Relaxed structures from a DFT study of the reaction Si-CH3 + HBr → Si-Br + CH4 of one molecule with one Si-CH3 bond in hydrogenated amorphous silicon carbide (SiC:H) with 42% H (modelled as Si40C44H60)

They can include metastable forms, forms that only their symmetry keeps from distorting, and reference structures, such as a clean host or a free molecule. Many lattices were held, and may come from another functional. Learned potentials proposed many of the starting structures, and made any amorphous part.

A cell of the film with the gas or its products, at a minimum along the reaction's path (1 Br, 44 C, 61 H and 40 Si atoms), relaxed in r2SCAN+rVV10:
146
Lattice="11.2553 -0.079 0.1815 -0.0796 11.4437 -0.0946 0.1815 -0.0948 11.2771" pbc="T T T"
C 0.827 2.945 0.025
Si 0.44 6.733 0.014
H 6.134 7.719 0.086
C 6.663 2.775 0.343
C 2.046 5.844 0.316
H 9.621 5.519 0.549
C 1.729 0.046 0.582
H 1.818 8.804 0.657
H 3.291 3.517 0.859
H 2.746 6.408 0.94
Si 7.939 1.541 0.978
Si 1.948 4.134 0.962
H 4.378 9.97 0.98
C 9.409 2.766 1.062
Si 8.882 7.94 1.136
H 4.487 1.649 1.182
H 6.429 3.462 1.171
Si 11.053 11.207 1.178
H 7.58 5.784 1.267
Si 11.045 1.998 1.54
C 10.743 7.6 1.529
H 9.026 3.626 1.628
C 8.074 9.635 1.599
H 0.012 8.575 1.689
H 7.011 9.378 1.734
C 7.879 6.574 1.969
Si 2.411 0.696 2.233
C 4.228 1.376 2.207
H 10.728 6.922 2.396
H 6.958 6.98 2.397
H 5.456 10.343 2.462
C 7.448 0.919 2.747
H 0.459 4.926 2.73
C 0.907 1.814 2.801
H 4.058 4.151 2.753
C 1.511 4.587 2.755
H 8.439 6.104 2.787
Si 5.587 0.305 3.008
H 2.107 5.466 3.025
Si 8.535 10.844 3.009
C 10.475 10.755 2.961
Br 3.969 7.787 3.249
Si 4.329 2.844 3.399
H 8.6 3.379 3.516
C 2.057 11.122 3.738
H 4.946 6.881 3.826
H 9.698 8.107 3.798
H 2.153 10.032 3.765
Si 7.588 2.375 3.927
Si 1.475 3.135 3.895
Si 0.405 0.466 3.98
C 5.904 3.077 4.33
H 6.084 5.844 4.341
Si 10.189 9.412 4.311
H 7.034 8.145 4.609
C 3.034 2.416 4.679
C 5.07 0.277 4.839
C 8.675 10.355 4.847
Si 3.195 0.533 5.095
H 9.836 4.651 5.089
H 3.32 5.376 5.119
H 5.253 10.73 5.121
Si 5.759 4.692 5.254
H 0.913 8.527 5.335
Si 7.657 9.026 5.639
Si 5.9 1.741 5.695
C 7.846 1.814 5.7
Si 0.132 3.041 5.726
H 10.254 6.598 5.778
C 11.239 8.96 5.805
C 11.003 1.032 5.904
C 3.978 4.927 5.877
C 9.927 4.119 6.043
Si 9.14 0.444 6.073
H 0.266 9.941 6.177
Si 3.273 3.234 6.312
H 4.449 8.251 6.531
Si 8.316 3.406 6.622
H 6.258 10.903 6.614
H 4.034 5.649 6.696
C 6.854 4.703 6.776
H 10.198 4.874 6.788
Si 10.249 7.659 6.814
C 6.598 9.897 6.809
C 2.611 0.212 6.916
H 2.545 8.938 6.886
C 4.825 2.314 7.148
C 1.508 3.03 7.077
C 8.447 8.058 7.116
Si 1.065 1.174 7.25
H 2.844 7.097 7.491
Si 5.279 8.942 7.548
Si 7.342 6.453 7.713
H 0.221 6.053 7.823
Si 2.669 10.046 7.849
C 8.805 -0.001 7.869
Si 4.016 0.822 8.038
H 8.693 2.893 7.962
H 1.288 3.567 8.01
Si 5.819 3.643 8.071
Si 7.909 9.803 8.095
H 7.956 0.643 8.162
H 2.409 5.691 8.397
C 11.014 6.91 8.376
H 10.514 9.734 8.41
C 4.434 10.437 8.383
H 9.617 0.293 8.523
C 2.766 6.727 8.521
C 5.963 7.477 8.617
H 8.443 4.436 8.701
H 6.801 2.866 8.865
C 0.535 0.807 9.039
C 8.245 5.455 9.026
H 3.057 2.623 9.15
Si 1.237 7.65 9.232
C 4.851 4.647 9.323
Si 4.505 6.486 9.29
H 10.88 1.31 9.41
C 1.632 9.511 9.35
H 3.874 4.178 9.47
Si 11.298 10.404 9.482
C 3.344 1.658 9.592
H 10.193 3.026 9.556
Si 9.721 6.306 9.666
H 7.611 5.37 9.923
C 7.206 9.906 9.902
Si 5.394 10.542 9.991
H 9.325 8.564 10.057
Si 7.047 8.07 10.152
H 4.151 1.902 10.288
H 5.375 4.465 10.274
H 5.604 0.518 10.468
Si 1.745 1.324 10.472
C 8.852 7.697 10.515
H 2.663 5.704 10.597
H 4.416 6.852 10.715
H 7.334 3.265 10.836
Si 10.624 3.477 10.908
C 10.534 5.31 11.013
H 4.507 8.567 11.114
Si 2.475 9.812 11.051
C 10.307 10.305 11.05
H 5.91 2.302 11.214
C 4.327 9.645 11.21
H 10.46 9.243 11.267
Si 8.418 10.611 11.269

A cell of the film with the gas or its products, at a minimum along the reaction's path (1 Br, 44 C, 61 H and 40 Si atoms), relaxed in r2SCAN+rVV10:
146
Lattice="11.2553 -0.079 0.1815 -0.0796 11.4437 -0.0946 0.1815 -0.0948 11.2771" pbc="T T T"
C 4.063 9.803 0.047
Si 0.353 6.841 0.132
H 10.173 9.448 0.11
Si 8.129 10.77 0.148
C 0.783 3.045 0.178
H 6.032 7.822 0.201
C 1.963 5.951 0.426
C 1.648 0.127 0.709
H 9.546 5.618 0.692
H 1.731 8.89 0.782
Br 6.278 3.289 0.862
H 3.267 3.646 0.949
H 2.671 6.531 1.027
Si 1.916 4.239 1.082
H 4.305 9.993 1.1
Si 7.893 1.615 1.24
C 9.354 2.865 1.208
H 4.403 1.645 1.319
Si 8.789 8.013 1.266
Si 10.972 11.299 1.304
H 7.638 5.776 1.507
Si 10.994 2.09 1.67
C 10.655 7.697 1.65
C 7.982 9.7 1.731
H 9.006 3.734 1.778
H 6.923 9.441 1.882
H 11.166 8.596 2
C 7.795 6.668 2.126
C 4.136 1.395 2.347
Si 2.332 0.747 2.371
H 6.8 7.029 2.403
H 10.644 7.011 2.512
H 5.369 10.369 2.656
H 0.437 5.034 2.848
C 7.356 0.972 2.933
C 0.847 1.887 2.925
H 3.976 4.192 2.861
C 1.483 4.674 2.875
H 8.288 6.348 3.052
C 10.395 10.843 3.081
Si 8.455 10.901 3.129
Si 5.49 0.347 3.174
H 2.094 5.536 3.162
Si 4.263 2.896 3.506
H 8.504 3.422 3.613
H 9.667 8.18 3.929
H 2.064 10.097 3.917
C 1.971 11.187 3.883
Si 1.429 3.211 4.003
Si 0.329 0.55 4.104
Si 7.486 2.452 4.07
H 5.944 5.922 4.322
Si 10.115 9.499 4.436
C 5.815 3.151 4.462
H 6.916 8.23 4.708
C 2.965 2.488 4.796
H 9.829 4.701 4.885
C 8.579 10.419 4.935
C 4.986 0.354 4.999
Si 3.111 0.621 5.234
H 3.211 5.459 5.18
Si 5.654 4.83 5.286
H 5.168 10.817 5.302
H 0.833 8.68 5.518
Si 7.556 9.099 5.737
Si 5.81 1.839 5.833
C 7.769 1.916 5.854
C 9.852 4.261 5.888
C 3.875 5.033 5.946
H 10.23 6.724 5.874
C 10.92 1.138 6.005
Si 11.298 3.066 5.969
C 11.139 9.089 5.961
Si 9.071 0.511 6.139
H 0.127 10.079 6.336
Si 3.186 3.34 6.41
Si 8.254 3.62 6.588
H 10.128 5.072 6.57
H 4.342 8.376 6.649
C 6.759 4.865 6.808
H 3.921 5.772 6.75
H 6.225 11.001 6.751
Si 10.162 7.754 6.936
C 6.518 9.977 6.922
H 2.455 9.078 7.013
C 2.526 0.333 7.055
C 1.401 3.149 7.171
C 8.349 8.107 7.206
C 4.739 2.429 7.262
Si 0.977 1.293 7.368
H 2.741 7.289 7.604
Si 5.184 9.057 7.666
Si 7.241 6.553 7.804
C 8.807 -0.083 7.87
H 8.841 3.335 7.898
H 0.114 6.142 7.957
Si 2.584 10.173 7.988
H 7.934 0.522 8.132
H 1.186 3.694 8.101
Si 5.718 3.814 8.106
Si 3.936 0.952 8.17
Si 7.845 9.809 8.183
H 9.602 0.251 8.518
H 2.311 5.851 8.452
C 10.906 7.001 8.506
C 4.356 10.559 8.513
C 2.66 6.882 8.619
H 10.453 9.793 8.566
C 5.87 7.59 8.725
H 8.436 2.138 8.765
H 8.306 4.552 8.81
H 6.695 3.167 8.967
C 8.116 5.565 9.147
C 0.46 0.913 9.162
H 3.61 4.38 9.169
H 3.005 2.744 9.326
C 4.628 4.764 9.284
Si 4.397 6.606 9.377
Si 1.132 7.763 9.35
H 10.816 1.429 9.532
C 1.546 9.618 9.482
Si 11.215 10.51 9.617
C 3.286 1.766 9.739
H 10.292 3.195 9.655
H 7.282 1.327 9.835
C 8.216 1.882 9.785
Si 9.608 6.391 9.792
H 7.473 5.473 10.038
C 7.131 10.008 10.013
Si 5.311 10.637 10.124
H 9.04 1.284 10.162
H 9.242 8.651 10.2
H 8.129 2.807 10.339
H 4.95 4.417 10.275
Si 6.953 8.167 10.271
H 4.102 1.994 10.434
Si 1.684 1.421 10.605
C 8.754 7.786 10.648
H 5.515 0.6 10.673
H 2.567 5.804 10.7
H 4.343 6.915 10.817
Si 10.6 3.593 11.046
C 10.447 5.416 11.146
H 4.404 8.632 11.185
Si 2.392 9.897 11.176
C 10.207 10.419 11.181

A cell of the film after the reaction, with the volatile product taken out (1 Br, 43 C, 57 H and 40 Si atoms), relaxed in r2SCAN+rVV10:
141
Lattice="11.2553 -0.079 0.1815 -0.0796 11.4437 -0.0946 0.1815 -0.0948 11.2771" pbc="T T T"
C 4.057 9.804 0.038
C 0.754 3.041 0.139
Si 0.353 6.829 0.122
H 10.203 9.431 0.092
Si 8.162 10.777 0.1
H 6.043 7.82 0.191
C 1.962 5.943 0.417
Br 6.359 3.143 0.488
C 1.65 0.138 0.698
H 9.537 5.607 0.655
H 1.718 8.899 0.764
H 3.222 3.615 0.956
H 2.669 6.515 1.028
Si 7.932 1.608 1.138
Si 1.881 4.231 1.068
H 4.293 9.983 1.094
C 9.346 2.866 1.185
H 4.403 1.709 1.296
Si 8.791 8.027 1.253
Si 10.976 11.296 1.293
H 7.595 5.813 1.461
C 10.652 7.686 1.643
Si 10.984 2.09 1.654
C 7.997 9.731 1.716
H 8.963 3.722 1.752
H 6.933 9.481 1.848
H 11.173 8.58 1.993
C 7.782 6.684 2.104
C 4.141 1.441 2.321
Si 2.334 0.775 2.354
H 6.801 7.06 2.412
H 10.633 7.001 2.504
H 5.377 10.411 2.595
H 3.98 4.225 2.844
H 0.395 5.026 2.84
C 7.374 1.01 2.865
C 0.835 1.902 2.917
C 1.445 4.679 2.863
H 8.287 6.33 3.011
Si 5.5 0.384 3.125
H 2.047 5.552 3.138
C 10.401 10.847 3.077
Si 8.465 10.932 3.129
Si 4.259 2.927 3.497
H 8.521 3.477 3.619
H 9.626 8.203 3.918
H 2.077 10.116 3.886
C 1.979 11.206 3.861
Si 7.504 2.481 4.038
Si 1.406 3.226 4.006
Si 0.331 0.557 4.1
C 5.823 3.165 4.44
H 6.015 5.938 4.413
Si 10.113 9.508 4.432
H 6.931 8.265 4.724
C 2.962 2.506 4.785
C 4.997 0.365 4.955
C 8.6 10.454 4.965
Si 3.121 0.63 5.211
H 9.76 4.745 5.2
H 3.248 5.465 5.197
H 5.181 10.824 5.247
Si 5.688 4.814 5.327
H 0.832 8.62 5.46
Si 5.823 1.838 5.802
C 7.772 1.914 5.807
Si 7.57 9.133 5.755
H 10.166 6.698 5.892
C 11.159 9.056 5.927
C 10.931 1.131 6.019
Si 11.315 3.062 6.018
C 3.903 5.028 5.965
Si 9.065 0.549 6.188
C 9.852 4.215 6.154
H 0.188 10.036 6.299
Si 3.207 3.335 6.412
H 4.374 8.378 6.631
Si 8.233 3.511 6.729
H 6.186 11.021 6.742
H 3.95 5.76 6.776
C 6.774 4.81 6.865
H 10.123 4.973 6.896
Si 10.16 7.758 6.929
C 6.522 10.013 6.929
C 2.54 0.318 7.034
H 2.468 9.057 6.999
C 4.756 2.407 7.25
C 1.439 3.132 7.185
C 8.362 8.163 7.227
Si 0.996 1.28 7.364
H 2.757 7.273 7.603
Si 5.202 9.055 7.663
Si 7.257 6.549 7.814
H 0.134 6.157 7.942
C 8.728 0.106 7.986
Si 2.594 10.158 7.969
H 8.599 2.994 8.072
H 1.223 3.674 8.116
Si 3.945 0.933 8.156
Si 5.737 3.756 8.154
Si 7.833 9.909 8.21
H 7.879 0.752 8.277
H 2.317 5.842 8.457
C 10.921 7.012 8.493
H 10.432 9.845 8.521
C 4.358 10.545 8.509
H 9.541 0.404 8.638
C 2.672 6.872 8.62
C 5.879 7.58 8.72
H 8.358 4.535 8.802
H 6.708 3.032 9.002
C 8.154 5.552 9.131
C 0.465 0.914 9.153
H 3.621 4.364 9.175
H 3.015 2.733 9.307
C 4.641 4.739 9.304
Si 1.142 7.763 9.344
Si 4.411 6.589 9.375
H 10.815 1.424 9.525
C 1.546 9.619 9.461
Si 11.218 10.513 9.592
C 3.289 1.754 9.722
H 10.106 3.108 9.677
Si 9.627 6.398 9.778
H 7.518 5.444 10.025
C 7.126 10.004 10.018
Si 5.311 10.642 10.122
H 9.242 8.652 10.173
H 4.922 4.414 10.314
Si 6.96 8.164 10.258
H 4.104 1.974 10.419
H 5.528 0.608 10.641
Si 1.682 1.42 10.586
C 8.762 7.789 10.633
H 2.572 5.798 10.695
H 4.356 6.903 10.814
Si 10.549 3.571 11.018
C 10.451 5.402 11.12
H 4.399 8.634 11.165
Si 2.387 9.905 11.162
C 10.23 10.4 11.161

A cell of the film after the reaction, with the volatile product taken out (1 Br, 43 C, 57 H and 40 Si atoms), relaxed in r2SCAN+rVV10:
141
Lattice="11.2553 -0.079 0.1815 -0.0796 11.4437 -0.0946 0.1815 -0.0948 11.2771" pbc="T T T"
C 4.061 9.827 0.042
C 0.749 3.037 0.136
Si 0.351 6.824 0.116
H 10.202 9.426 0.091
Si 8.161 10.773 0.098
H 6.036 7.809 0.179
C 1.961 5.939 0.419
Br 6.358 3.12 0.48
C 1.647 0.134 0.695
H 9.534 5.604 0.652
H 1.728 8.893 0.762
H 3.217 3.608 0.954
H 2.661 6.511 1.038
Si 7.933 1.599 1.141
Si 1.876 4.226 1.065
H 4.29 10.036 1.094
C 9.343 2.862 1.187
Si 8.787 8.023 1.247
H 4.402 1.702 1.296
Si 10.974 11.292 1.29
H 7.596 5.806 1.46
C 10.65 7.683 1.636
Si 10.981 2.086 1.652
C 7.994 9.727 1.712
H 8.959 3.716 1.756
H 6.93 9.477 1.844
H 11.17 8.578 1.985
C 7.777 6.681 2.098
C 4.139 1.435 2.322
Si 2.331 0.77 2.352
H 6.794 7.056 2.398
H 10.632 6.999 2.498
H 5.375 10.405 2.609
H 3.976 4.22 2.839
H 0.388 5.021 2.836
C 7.372 1.004 2.868
C 0.832 1.898 2.915
C 1.439 4.676 2.86
H 8.278 6.333 3.01
Si 5.498 0.381 3.13
H 2.039 5.55 3.135
C 10.399 10.842 3.074
Si 8.463 10.927 3.127
Si 4.255 2.924 3.495
H 8.518 3.471 3.62
H 9.626 8.199 3.916
H 2.075 10.113 3.888
C 1.976 11.203 3.86
Si 7.5 2.477 4.039
Si 1.402 3.224 4.003
Si 0.327 0.553 4.097
C 5.82 3.163 4.438
H 6.012 5.937 4.411
Si 10.112 9.504 4.43
H 6.927 8.265 4.721
C 2.957 2.506 4.784
C 4.992 0.367 4.96
C 8.599 10.451 4.962
Si 3.115 0.63 5.21
H 9.756 4.744 5.189
H 3.246 5.474 5.2
Si 5.685 4.813 5.325
H 5.175 10.827 5.254
H 0.831 8.62 5.461
Si 5.817 1.842 5.805
C 7.766 1.913 5.81
Si 7.568 9.131 5.753
H 10.163 6.697 5.886
C 11.157 9.055 5.926
C 10.925 1.129 6.016
Si 11.309 3.06 6.013
C 3.901 5.028 5.963
C 9.847 4.215 6.145
Si 9.061 0.547 6.186
H 0.182 10.035 6.299
Si 3.199 3.337 6.41
H 4.372 8.384 6.62
Si 8.231 3.511 6.727
H 6.192 11.025 6.737
H 3.956 5.755 6.779
C 6.771 4.808 6.863
H 10.119 4.973 6.886
Si 10.157 7.755 6.925
C 6.522 10.016 6.925
C 2.533 0.315 7.032
H 2.468 9.05 6.998
C 1.431 3.132 7.181
C 8.359 8.159 7.224
C 4.744 2.415 7.251
Si 0.989 1.278 7.361
H 2.732 7.223 7.575
Si 5.2 9.059 7.653
Si 7.251 6.547 7.81
H 0.127 6.151 7.936
C 8.729 0.103 7.985
Si 2.591 10.153 7.965
H 8.608 2.999 8.068
H 1.213 3.674 8.111
Si 3.938 0.933 8.152
Si 5.735 3.757 8.157
Si 7.832 9.906 8.207
H 7.881 0.749 8.279
H 2.315 5.807 8.47
C 10.916 7.006 8.488
H 10.432 9.836 8.52
C 4.356 10.547 8.501
H 9.544 0.398 8.634
C 2.663 6.845 8.602
C 5.874 7.585 8.709
H 8.337 4.53 8.812
H 6.711 3.007 8.978
C 8.143 5.551 9.133
C 0.462 0.907 9.151
H 2.985 2.725 9.278
Si 1.142 7.751 9.335
H 3.718 4.311 9.435
C 4.712 4.762 9.359
Si 4.403 6.6 9.361
H 10.81 1.412 9.525
C 1.548 9.609 9.458
Si 11.219 10.505 9.589
C 3.278 1.759 9.714
H 10.097 3.099 9.678
Si 9.622 6.394 9.773
H 7.512 5.457 10.032
C 7.123 10.003 10.016
Si 5.311 10.65 10.112
H 9.239 8.65 10.169
H 5.17 4.553 10.335
Si 6.955 8.162 10.251
H 4.093 2.003 10.404
H 5.53 0.622 10.611
Si 1.677 1.417 10.584
C 8.758 7.787 10.627
H 2.58 5.803 10.7
H 4.316 6.951 10.79
Si 10.543 3.566 11.017
C 10.447 5.398 11.115
H 4.42 8.657 11.196
Si 2.389 9.902 11.159
C 10.229 10.394 11.159

A cell of the film with the gas or its products, at a minimum along the reaction's path (1 Br, 44 C, 61 H and 40 Si atoms), relaxed in r2SCAN+rVV10:
146
Lattice="11.3069 0.6532 0.2007 0.643 11.8084 0.0345 0.1989 0.0314 11.1319" pbc="T T T"
Si 8.96 5.261 0.349
C 4.002 2.881 0.405
H 11.153 6.17 0.541
H 3.063 10.401 0.501
H 3.597 1.891 0.62
C 10.335 12.175 0.565
H 1.651 6.116 0.718
Si 9.105 2.148 0.804
C 7.184 2.28 0.774
Si 5.706 5.463 0.934
H 5.434 6.933 0.926
Si 1.472 8.531 0.901
C 10.869 9.269 1.057
Si 6.57 0.587 1.233
C 10.349 6.089 1.282
H 1.56 4.403 1.497
C 7.458 5.139 1.611
H 5.547 10.248 1.657
H 5.219 0.717 1.787
Si 3.991 4.081 1.823
C 8.206 8.251 1.862
Si 10.092 7.817 2.046
Si 10.064 10.915 2.006
H 10.726 5.437 2.076
H 3.035 1.123 2.22
Si 7.524 3.367 2.284
C 2.238 4.519 2.346
C 9.312 2.832 2.52
C 8.226 11.42 2.537
H 10.114 3.564 2.619
C 2.154 8.532 2.629
Si 7.577 6.651 2.684
C 5.632 9.982 2.721
H 2.142 5.521 2.764
H 2.828 7.685 2.814
H 5.026 9.079 2.823
H 2.723 9.452 2.813
Si 7.502 9.736 3.017
H 1.923 3.801 3.114
C 3.535 1.145 3.192
H 9.381 2.114 3.335
H 0.458 6.164 3.284
Si 4.679 2.649 3.454
H 5.356 5.868 3.491
C 6.576 2.511 3.602
H 8.695 6.43 3.647
H 5.422 7.615 3.643
C 6.02 6.71 3.73
C 11.025 7.576 3.784
Si 0.725 8.516 3.811
C 10.865 10.607 3.751
Si 4.866 11.323 3.833
H 2.739 1.351 3.919
H 11.485 11.491 3.964
Si 7.101 0.749 4.064
Br 0.415 1.086 4.457
H 8.111 4.912 4.573
H 3.78 10.63 4.599
H 3.379 5.68 4.842
C 8.031 9.649 4.924
H 1.02 4.225 5.019
C 6.155 11.944 4.998
H 9.274 1.313 5.158
C 4.55 3.241 5.221
H 1.3 8.687 5.176
Si 9.638 10.674 5.215
Si 6.448 3.366 5.258
C 8.459 0.611 5.356
C 7.511 4.862 5.497
Si 6.622 6.498 5.474
Si 10.411 7.171 5.613
H 0.317 0.368 5.751
H 1.644 2.838 5.844
Si 3.341 4.528 5.795
Si 8.296 8.032 5.845
C 1.573 3.927 5.92
Si 4.908 1.555 6.069
H 9.498 3.337 6.148
Si 6.714 10.523 6.051
H 2.647 0.767 6.295
H 11.476 7.913 6.334
H 5.616 9.538 6.311
H 5.507 6.574 6.45
C 6.568 2.155 6.644
Si 8.845 4.527 6.766
C 3.418 1.008 7.039
H 10.938 9.507 7.017
C 10.231 10.339 7
Si 7.791 0.853 7.104
H 3.745 5.097 7.104
C 10.199 5.82 7.084
H 0.815 11.713 7.051
H 11.126 2.57 7.277
Si 0.463 4.208 7.413
H 2.681 7.996 7.497
H 3.013 1.787 7.693
C 8.375 8.15 7.717
C 7.438 11.157 7.699
H 4.216 11.912 7.662
H 5.496 4.288 7.835
Si 11.046 11.644 8.045
Si 6.449 3.179 8.081
Si 8.755 9.865 8.141
C 11.137 3.179 8.183
H 7.404 7.918 8.165
H 11.537 8.425 8.241
H 6.564 6.266 8.319
C 8.092 4.011 8.396
H 3.205 10.617 8.504
H 0.587 2.07 8.638
Si 9.683 7.019 8.56
C 2.787 7.913 8.59
C 9.033 1.008 8.684
H 2.511 4.311 8.765
H 3.845 7.683 8.786
C 1.544 4.825 8.872
H 4.631 2.177 9.04
Si 9.487 2.927 9.063
C 11.245 7.899 9.164
Si 6.502 11.933 9.232
C 5.692 1.985 9.261
Si 7.324 5.48 9.313
Si 2.395 9.646 9.267
Si 1.647 6.63 9.371
C 11.898 10.793 9.438
H 5.161 11.304 9.357
H 1.071 4.376 9.764
H 5.045 4.912 9.876
C 9.158 9.778 9.979
C 8.65 6.541 10.137
Si 10.884 9.366 10.243
H 0.893 0.779 10.307
Si 9.208 11.642 10.326
C 6.003 4.749 10.394
H 3.633 3.311 10.681
H 6.742 8.55 10.698
Si 0.936 11.264 10.682
Si 5.95 2.894 10.835
C 9.829 3.568 10.819
C 7.397 11.578 10.799
H 10.925 3.672 10.902
Si 8.193 8.334 10.973
H 7.206 10.523 11
C 2.357 10.069 11.134
C 2.151 6.941 11.169
H 3.257 6.934 11.179

A cell of the film with the gas or its products, at a minimum along the reaction's path (1 Br, 44 C, 61 H and 40 Si atoms), relaxed in r2SCAN+rVV10:
146
Lattice="11.3069 0.6532 0.2007 0.643 11.8084 0.0345 0.1989 0.0314 11.1319" pbc="T T T"
Si 8.963 5.229 0.247
C 4.101 2.896 0.38
H 11.156 6.147 0.443
H 3.014 10.373 0.442
C 10.268 12.11 0.479
H 3.669 1.928 0.613
H 1.644 6.055 0.559
Si 9.116 2.104 0.704
C 7.211 2.242 0.685
Si 5.732 5.451 0.843
H 5.475 6.922 0.831
Si 1.455 8.468 0.8
C 10.855 9.23 0.964
Si 6.575 0.556 1.136
C 10.351 6.058 1.182
H 1.612 4.314 1.279
C 7.474 5.105 1.525
H 5.599 10.239 1.509
H 5.238 0.71 1.725
Si 4.023 4.104 1.773
C 8.199 8.217 1.756
Si 10.081 7.788 1.942
Si 10.052 10.889 1.92
H 10.73 5.407 1.976
H 3.034 1.045 2.072
Si 7.541 3.328 2.195
C 2.222 4.478 2.171
C 9.341 2.788 2.429
C 8.226 11.386 2.447
H 10.132 3.534 2.516
C 2.154 8.449 2.524
H 2.047 5.481 2.559
Si 7.575 6.626 2.591
H 5.03 9.051 2.631
C 5.643 9.952 2.57
H 2.777 7.568 2.725
H 2.779 9.336 2.683
H 1.888 3.76 2.929
Si 7.504 9.702 2.91
C 3.463 1.084 3.077
H 9.438 2.067 3.242
H 0.454 6.187 3.188
Si 4.642 2.592 3.345
H 5.334 5.873 3.385
C 6.559 2.48 3.497
H 5.424 7.619 3.522
H 8.684 6.414 3.569
C 6.008 6.706 3.623
C 11.006 7.587 3.683
Si 0.734 8.517 3.713
C 10.912 10.651 3.662
Si 4.865 11.267 3.697
H 2.619 1.269 3.763
Si 7.125 0.72 3.95
H 11.524 11.544 3.894
H 8.04 4.888 4.462
H 3.824 10.519 4.457
H 3.322 5.539 4.651
H 0.934 4.259 4.837
C 8.05 9.625 4.811
C 6.181 11.893 4.847
H 9.318 1.289 5.074
C 4.511 3.153 5.118
H 1.31 8.665 5.079
Si 9.656 10.664 5.125
Si 6.408 3.338 5.151
C 8.479 0.607 5.258
C 7.452 4.843 5.395
Si 6.586 6.493 5.373
H 1.447 2.741 5.545
Si 10.396 7.161 5.504
Si 3.252 4.41 5.63
C 1.464 3.829 5.699
Si 8.285 8.01 5.742
Si 4.935 1.486 5.886
Si 6.723 10.486 5.932
H 9.458 3.337 5.989
H 11.47 7.885 6.23
H 5.629 9.496 6.173
H 5.464 6.577 6.342
C 6.535 2.107 6.545
Si 8.812 4.514 6.641
Br 3.07 0.637 6.757
H 3.623 5.019 6.928
C 10.166 5.804 6.949
H 10.944 9.495 6.916
C 10.226 10.317 6.908
H 0.778 11.717 6.947
Si 7.792 0.824 7.01
H 11.05 2.524 7.135
Si 0.413 4.163 7.241
H 2.651 8.038 7.383
C 8.356 8.125 7.612
C 7.437 11.128 7.581
H 5.45 4.249 7.727
Si 11.056 11.642 7.936
Si 6.428 3.159 7.973
C 11.056 3.159 8.024
Si 8.753 9.836 8.035
H 7.383 7.901 8.06
H 11.498 8.426 8.133
H 6.542 6.251 8.223
C 8.064 3.996 8.268
Si 9.666 6.994 8.444
H 0.495 2.062 8.484
C 2.76 7.915 8.473
H 3.232 10.603 8.498
C 9.004 0.978 8.596
H 2.492 4.341 8.561
C 1.515 4.825 8.671
H 3.818 7.676 8.656
H 4.683 2.152 8.946
Si 9.444 2.897 8.947
H 1.823 1.115 8.96
H 2.971 2.438 8.975
C 11.215 7.883 9.048
Si 6.497 11.907 9.115
C 5.739 1.964 9.176
Si 7.317 5.463 9.206
Si 1.62 6.617 9.219
Si 2.375 9.633 9.198
H 5.142 11.308 9.186
C 11.874 10.768 9.349
C 2.455 1.713 9.598
H 1.06 4.359 9.565
H 5.059 4.874 9.794
C 9.134 9.747 9.877
C 8.649 6.508 10.03
H 3.161 1.043 10.081
Si 10.863 9.34 10.14
Si 9.17 11.604 10.229
H 1.866 2.24 10.349
C 6.022 4.729 10.306
H 0.673 0.743 10.406
H 6.729 8.506 10.594
Si 0.858 11.185 10.637
H 3.729 3.345 10.674
C 9.819 3.53 10.706
C 7.356 11.539 10.705
Si 6 2.876 10.751
H 10.915 3.649 10.757
Si 8.182 8.302 10.866
H 7.166 10.485 10.907
C 2.133 6.896 11.024
H 3.239 6.897 11.029
C 2.317 10.027 11.07
